{"formula": "K₃NaCe₃S₈", "sg": "R3̄m", "xc": "DFT (r2SCAN)", "E_g (r2SCAN, no SOC) [eV]": 1.08}
{"formula": "KAuBrCl₂", "sg": "C2/m", "xc": "DFT (r2SCAN)", "E_g (r2SCAN, no SOC) [eV]": 0.95}